{"compound": "diamond (C)", "system": "complex of substitutional Al and substitutional O, defect charge 0, Cs point symmetry", "method": "HSE06 at r2SCAN's lattice", "average distance between the defect O atom and 2 neighboring C atoms [angstrom]": 1.448}